With PBEsol, we obtain for W2MoNi (space group P4/mmm) a Θ_D (elastic) of 331.1 K.